When the second transition state in the aqueous cleavage of the Ti-N bond of Ti(NH2)3-NHTi(NH2)3 (a cluster model of a nitrogen-rich nitride of Ti) by HF with H3O⁺ (3 further explicit waters, etchant at 1 mol/L, its parts already together, a path on which the metal first binds the new group; at this point: 2 H transfers) is calculated with ωB97M-V/SMD//B3LYP-D4, the Ti-N Wiberg bond order (bond to the leaving group) is 0.46, the intrinsic atomic orbital charge on the central Ti is 1.39 e and the intrinsic atomic orbital charge on the leaving N is -0.89 e.
We ran LC-ωPBE-D3(BJ)/SMD//B3LYP-D4 on the aqueous-phase Si-Si bond-breaking reaction of HF2⁻ with SiH2-SiH2 in cyclic SiH2(SiH2)3 (a model compound for amorphous Si) (3 further explicit waters, etchant at 1 mol/L, associative path) (remark: this method missed its lab check; no saddle was found, so a constrained structure stands in for it) and found that its Gibbs energy of the third transition state relative to the separated reactants (Si-F forms and 2 H transfers, 25 °C) is 60.1 kJ/mol.
When the reaction O-SiMe3* + H → O-SiMe2* + CH4 (ligand's removal by a hydrogen atom; following O-H* + SiMe3(NMe2) → O-SiMe3* + HNMe2; the grafted Si is bonded to one O of the surface) on OH-terminated α-cristobalite SiO2(101), 4.9 single SiOH/nm² (1.63 nm² cell) is calculated with transition-state theory on ωB97M-V//r2SCAN+rVV10 with a CCSD(T) cluster correction (remark: not checked against measurements; a lower path may exist), the log10 of the rate of crossing the barrier in s⁻¹ (from the gas at 1 Torr, per free site, 100 °C) is -13.5, the log10 of the rate of crossing the barrier in s⁻¹ (from the gas at 1 Torr, per free site, 200 °C) is -9.6, the log10 of the rate of crossing the barrier in s⁻¹ (from the gas at 1 Torr, per free site, 300 °C) is -7.2 and the log10 of the rate of crossing the barrier in s⁻¹ (from the gas at 1 Torr, per free site, 400 °C) is -5.4.
When the reaction NH2OH + Si(OH)2(OSiH3)2 → Si(OH)2(ONH2)(OSiH3) + SiH3(OH) in aqueous solution (undissociated molecules at 1 mol/L in pure water, no explicit solvent) is calculated with ωB97M-V/C-PCM//B3LYP-D4 (remark: checked against only a few measurements), the Gibbs energy of reaction at 25 °C is 23.0 kJ/mol.
When gaseous WF3Cl⁻ (anion of: chlorotrifluorotungsten) is calculated with ωB97M-V//ωB97X-D3(BJ), the ground-state spin multiplicity is 2.
We ran r2SCAN+rVV10 on the reaction O-H* + GaMe3 → O-GaMe2* + CH4 (first ligand exchange) on hydroxylated alpha-Al2O3 (0001) surface with 15.3 bridging OH groups per square nanometre (1.37 nm² cell) (remark: not checked against measurements) and found that its adsorption energy before reaction (negative if bound) is -1.20 eV, its reaction energy (from the separated reactants to the separated products) is -1.14 eV, its reaction energy (from the separated reactants to the separated products, at the best site found) is -1.52 eV, its reaction energy (from the separated reactants to the adsorbed products, before desorption) is -1.34 eV and its desorption energy of the gaseous product is 0.20 eV.
When an O atom (bonded to 1 Ga and 3 Zn; 3.51 Å from the defect) at interstitial H (charge -1; as a hydroxyl; nearest metals Zn at 2.4 Å, Zn at 2.4 Å, Zn at 2.6 Å, Ga at 2.7 Å and Ga at 2.8 Å) in a-In–Ga–Zn–O with cation ratio In:Ga:Zn = 1:3:6 is calculated with HSE06 on r2SCAN geometries (remark: such values missed their lab check; a learned potential made the glass; metals trap two of the electrons, and in HSE06 such forms are almost never as stable as charge +1; includes a lasting rearrangement of the glass), the quadrupole coupling C_Q of ¹⁷O is 2.81 MHz.
We ran r2SCAN+rVV10//rev-vdW-DF2 on cyclo[CH(SiH2)CHCHCHCH]* on Co/Si-terminated CoSi2(110) (remark: the same calculation in rev-vdW-DF2 missed its lab check) and found that its formation energy (against SiH4(g), CH4(g) and H2(g)) is 4.62 eV.